Computed values

[rev-vdW-DF2] surface reaction OH(ads) → H(ads) + O(ads) on Rh(100) (remark: this method missed its lab check): activation barrier from the adsorbed reactant = 0.86 eV